The reaction [C2H3O2]* + MoO2Cl2 → Cl* + [C2H3O2]MoO2Cl at a full inhibitor layer of acetic acid (bound by AcOH + NH2* → C2H3O2* + NH3; 4.3 per nm²), less one molecule per cell, on amorphous Si3N4 with 4.3 NH2 and 4.3 NH per nm² (1.16 nm² cell, gas at 10 Pa) was studied in transition-state theory on optB88-vdW//r2SCAN+rVV10 (remark: not checked against measurements; from a constrained structure, not a true saddle; its edge-sharing tetrahedra may be unusually reactive; one patch of a glass that a learned potential made; the slab has a lower form; with estimated vibrations), where its log k (base 10, k in s⁻¹) for the surface reaction from the adsorbed state at 400 °C equals -0.9.